Computed values

The band of the rock of CH3 bonded to C (mixed with the skeletal bend at C bonded to three C and N; the 4th highest in wavenumber of 4 such; one mode per cell) at the reacting site after the step O-H* + Mo(NtBu)2(NMe2)2 → O-Mo(NtBu)2(NMe2)* + HNMe2 on SiO₂(101) (α-cristobalite, 4.9 single silanols/nm²) (supercell cross-section 1.6 nm²) was studied in r2SCAN+rVV10 (remark: the product may have lower forms; less sure, as it couples to atoms that were held), where its contribution of the assigned motion to the band equals 21 %.